Simulation summary

BaSiP<sub>2</sub>O<sub>8</sub> [No. 12], under 6 GPa / DFT-HSE06 / theoretical band gap: 7.7 eV
Y<sub>2</sub>AuCu<sub>3</sub> [No. 99] / PET-OMat-S (machine-learned potential) / shear modulus (Hill average): 25.52 GPa / Young's modulus (Hill average): 69.73 GPa / elastic constant C11: 111.8 GPa / elastic constant C12: 66.60 GPa / elastic constant C13: 73.49 GPa / elastic constant C33: 137.1 GPa
Sn<sub>2</sub>PbSiO<sub>8</sub> [No. 12] / DFT-r2SCAN / theoretical band gap: 0.9 eV
Pt<sub>6</sub>AuSb [No. 225] / r2SCAN+D3(BJ) / energy of formation: -0.1 eV per atom
Cs<sub>2</sub>Cu<sub>2</sub>Cl<sub>2</sub>IBr [No. 38] / DFT-r2SCAN / mean electronic relative permittivity: 3.520 / long-wavelength refractive index (mean over directions): 1.876
CaScCuTe3 [P21/m] / DFT-PBEsol / bulk modulus: 43 GPa
Cr<sub>3</sub>Al [No. 225] / DFT-r2SCAN (remark: doubtful) / net moment: 0.7 μB per atom
Sn<sub>2</sub>Pb<sub>2</sub>CGe<sub>3</sub> [No. 25] / HISS / volume: 26 Å³ per atom
BeHg<sub>4</sub>Se<sub>5</sub> [No. 82] / HISS+SOC / volume: 26 Å³ per atom
BaVNiP2 [I-4m2], -0.8% biaxial strain in the (110) plane / DFT-HSE06 / net moment: 0.2 μB per atom
Sr<sub>2</sub>CdAsSb [No. 36] / optB88-vdW / hole mass (harmonic mean over directions): 0.228 m_e
ScInZnSe<sub>3</sub> [No. 63], +2% biaxial (010) strain at constant perpendicular cell length / DFT-r2SCAN / energy relative to the unstrained cell: 5.923 meV/atom / mean in-plane stress, positive in tension: 1.829 GPa
Ge<sub>3</sub>Si<sub>6</sub>C [No. 8], -3% axial strain in the [001] direction / DFT-HSE06 / theoretical smallest direct gap: 0.896 eV / energy relative to the unstrained cell: 11.40 meV/atom / uniaxial stress, positive in tension: -6.497 GPa
SrCaRh<sub>2</sub>Sn<sub>2</sub> [No. 74] / AM05 / density of states within about 0.4 eV of the Fermi level: 0.707 states/eV per atom
Ga<sub>7</sub>NP<sub>6</sub> [No. 160] / PET-OMat-S (machine-learned potential) / elastic constant C44: 43.12 GPa / Poisson's ratio (Hill average): 0.252 / Vickers hardness (empirical estimate): 7.181 GPa / longitudinal speed of sound in a polycrystal: 5.862 km/s / transverse speed of sound in a polycrystal: 3.377 km/s / elastic Debye temperature: 414.3 K
CrB-type YGe [No. 63], shear strain of +1.2% between the [010] and [100] directions / MS0 / density of states within about 0.2 eV of the Fermi level: 0.468 states/eV per atom / mean Fermi velocity: 4.889 10⁵ m/s / energy relative to the unstrained cell: 0.517 meV/atom / shear stress: 0.623 GPa